DFT results

α-quartz SiO₂, Al_Si–Sn_Si center, net spin 1 μB at charge 0 and 0 μB at charge -1
functional: r2SCAN + one-dimensional multiphonon theory with HSE06 coupling
remark: the pair isn't bound at some charges; from an extrapolated curve; near or past the s-wave limit, so it only shows fast capture; depends on where the coupling is taken; such values missed their lab check badly, and real capture can be far faster
hole capture cross-section σp at room temperature via direct multiphonon emission, defect charge q = -1 before capture: 1.5e-12 cm²